compound, system, functional, remark, result
pristine (100) surface of TiN, "reaction AlH3(NMe3) → AlH3* + NMe3* (AlH3(NMe3) = trihydrido(trimethylamine)aluminium) at a full inhibitor layer of aniline (bound by aniline → C6H6N* + ½ H2; 4.5 per nm²), 1.78 nm² supercell, gas pressure 10 Pa", transition-state theory on r2SCAN+rVV10, "not checked against measurements; a higher saddle may lie on the way; from a constrained structure, not a true saddle; its electronic state is in doubt; the inhibitors move aside, over an unknown barrier; with estimated vibrations", "log10 of the attempt frequency for reaction from the adsorbed state in s⁻¹ at 250 °C 12.5; common logarithm of the forward reaction rate coefficient (per second, from the adsorbed state) at 250 °C -9.9"
W(110) (clean surface), "reaction HfCl4 → HfCl3* + Cl* at a full inhibitor layer of (3-aminopropyl)triethoxysilane (bound by APTES → SiC7H18NO2* + C2H5O*; 1.3 per nm²), less one molecule per cell,, 1.48 nm² supercell, gas pressure 10 Pa", transition-state theory on rev-vdW-DF2//r2SCAN+rVV10, "not checked against measurements; the product can fall back, so it assumes a further step that takes 1 s; with estimated vibrations", "common logarithm of the net per-site reaction rate in s⁻¹ at 150 °C, competition from other reactions ignored -1.4; common logarithm of the net per-site reaction rate in s⁻¹ at 250 °C, competition from other reactions ignored -1.1; common logarithm of the net per-site reaction rate in s⁻¹ at 350 °C, competition from other reactions ignored -0.8"